Calculated properties

r²SCAN+rVV10 run on polar o-HfO₂ co-doped on the cation sublattice with Sr (3.12%) and Ta (6.25%), stress-free, one quasi-random Hf29Ta2SrO64 cell, uniform polarization reversal with the polar and spacer layers swapping roles (remark: this method missed its lab check; another path to the same state is lower; real films switch at far lower fields) finished: intrinsic coercive field from the path's steepest slope (forward) = 14.8 MV/cm, intrinsic coercive field from the path's steepest slope (backward) = 13.4 MV/cm
r²SCAN+rVV10 run on single Ni adatom at an A step (with a square microfacet) of Mg(0001) (remark: this method missed its lab check on metal adatoms; the adatom is metastable, as it's lower once it enters or rearranges the surface) finished: adsorption energy at the step's foot, from the free atom (negative if bound) = -3.858 eV
r²SCAN+rVV10 run on short-circuited Ru(0001)/HfO₂(111)/Ru(0001) capacitor with a polar Pca2_1 film, 6 cation planes thick, hcp Ru strained to fit the film, abrupt single-domain model, polarization counted from cubic fluorite, with 1 O removed for each outermost cation at its top interface (remark: not checked against measurements; such voltages were far off in lab checks, mostly with the wrong sign) finished: built-in voltage (top electron barrier minus bottom, at zero displacement field) = -0.40 V
r²SCAN ΔSCF run on monoclinic HfO₂, Ti on the Hf site paired with Al on the Hf site, charge -1, atom: O with 1 Al at 1.85 Å, 1 Ti at 2.01 Å and 1 Hf at 2.04 Å, 1.8 Å from the defect (remark: such values missed their lab check) finished: core-level O 1s binding-energy shift (relative to the same site in the perfect crystal) = -0.30 eV, core-level O 1s binding-energy shift (relative to the mean over O's sites in the perfect crystal) = -0.54 eV, initial-state part of the O 1s shift (relative to the same site in the perfect crystal) = -0.22 eV, final-state (screening) part of the O 1s shift (relative to the same site in the perfect crystal) = -0.08 eV